Task: estimate the PET-MAD-S 1.6 (machine-learned potential) result for Si4Ge3C (#8).
Answer: volume 18.1 Å^3/atom

Q: What does r²SCAN+D3(BJ) give for the (1 1 0) chalcopyrite copper gallium diselenide surface (10.0 Å film)?
A: The CBM depth below vacuum is 3.88 eV.
Measurements on CuGaSe2 (I-42d) find an electron affinity of 4 eV.

Q: What does CHGNet 0.3.0 (machine-learned potential) give for ordered Al0.75Ga0.25P (#215)?
A: The frequency of the highest optical mode at Γ in the computed cell is 264.0 cm^-1 and the GaP–AlP mixing energy (F-43m endmembers as reference) is -4.096 meV/atom.

Q: What does DFT (r2SCAN) give for a neutral Ta-on-Nb antisite (site 1 of 3) in TaNb3N4 (Pmm2) (32-atom cell, from the pure elements) (remark: doubtful: it includes the strain energy of another functional's geometry)?
A: The ΔEf is 0.05 eV.

Q: What does r²SCAN+D3(BJ)-ATM give for the (11-20) surface of LaYO3 (P-3m1) (7.5 Å film)?
A: The VBM depth below vacuum is 4.24 eV.

Q: What does DFT (PBE) give for antimony at the germanium position in Si2CGe (#160) (1 in 7)?
A: The near-Fermi-level density of states (DOS, window half-width ≈ 0.4 eV) is 0.230 states/eV per atom.

Task: estimate the hybrid DFT (HSE06) result for a sheet of BiSbI5Br (remark: doubtful).
Answer: CBM depth below vacuum 3.93 eV

Task: estimate the DFT (r2SCAN) result for the (11-20) Al2NP surface (#156) (5.2 Å film).
Answer: CBM depth below vacuum 3.70 eV

Q: What does SevenNet-0+D3(BJ) (machine-learned potential) give for InGaSSe (#187)?
A: The E_f is -0.59 eV per atom.

Q: What does PBE+D3 give for hexagonal cadmium sulfide (remark: doubtful: it includes the strain energy of another functional's geometry)?
A: The E_f is -0.72 eV per atom.
Measurements on it find a formation enthalpy of -144 kJ/mol (298 K).

Task: estimate the PBEsol+D3(BJ) result for In3AsSb2 (P3m1) (remark: doubtful).
Answer: near-Fermi-level density of states (DOS, window half-width ≈ 0.4 eV) 0.061 states/eV per atom

Task: estimate the DFT (r2SCAN) result for MnNiZn2Te4 (#25) (under +2% of biaxial strain in the (001) plane ({001} on the underlying tetragonal axes)) (remark: doubtful: the moment doesn't fit the electron count, so bands are partly filled on this k-mesh).
Answer: max. atomic spin moment ms 4.270 μB